First-principles data

Calculations on RbAg₃Mg₄Sb₄ (space group I4mm) with DFT-PBEsol (remark: doubtful: the cell and its end members may not have kept one structure) yield an E_mix (ref. RbMgSb and AgMgSb, both P4/nmm) of 92.56 meV atom⁻¹.